First-principles data

rev-vdW-DF2//r2SCAN+rVV10 gives the removal of one surface atom as TiCl4(g) on tetragonal SrTiO3(001) with a TiO2 top layer, originally bare, after O-to-Cl substitution of 5.0 O per nm² at 2 Cl per replaced O (lateral cell area of 1.21 nm²) (remark: not checked against measurements; a rebuilt layer, which a real surface needn't reach; an upper bound) a removal energy (at the easiest site found, with any ligands taken from the surface) of 2.81 eV.
rev-vdW-DF2//r2SCAN+rVV10 gives the removal of one surface atom as SiH4(g) on H-passivated 4H-SiC(000-1), one H on each outermost C, after 12.2 H per nm² have been taken up (lateral cell area of 0.98 nm²) (remark: not checked against measurements; a rebuilt layer, which a real surface needn't reach; an upper bound; on the hexagonally stacked one of this polytype's two terraces) a removal energy (at the easiest site found, with any ligands taken from the surface) of 3.86 eV.
rev-vdW-DF2//r2SCAN+rVV10 gives the removal of one surface atom as SiI3(g) on Si(111)(2×2) + 11.7 I/nm², adsorbed on the bare adatom–rest-atom surface (lateral cell area of 1.53 nm²) (remark: not checked against measurements; a rebuilt layer, which a real surface needn't reach; an upper bound) a removal energy (at the easiest site found, with any ligands taken from the surface) of 1.33 eV.
HSE06//r2SCAN+rVV10 gives the removal of one surface atom as GeF2(g) on partially F-substituted Ge(100)-(2×1):Cl (one Cl per dimer atom, 6.3 Cl nm⁻² exchanged for F) (lateral cell area of 1.28 nm²) (remark: not checked against measurements; an upper bound) a removal energy (at the easiest site found, with any ligands taken from the surface) of 2.62 eV.